Calculations on Bi vacancy in BiVO4 (Pbcn) with r²SCAN with HSE06 band edges (remark: further charges may be stable) yield a unpaired electrons (charge +3) of 0.00, a unpaired electrons (charge +2) of 1, a unpaired electrons (charge +1) of 2 and a unpaired electrons (charge -3) of 0.00.
Calculations on the (110) surface of Cu2InGaTe2Se2 (C2) (ending in Te over In, from the bulk band edges) with r²SCAN+rVV10 yield an electron affinity of 4.45 eV.